crystal, space group, method, resistivity at 300 K [μΩ cm]
scandium gallium oxide (Sc3GaO), P63/mmc, r2SCAN, 121